Computed values

cubic indium arsenide (F-43m), Na in an interstitial position (Naᵢ) | r2SCAN+rVV10 | Bader charge of the Na atom (defect charge +1) 0.80 e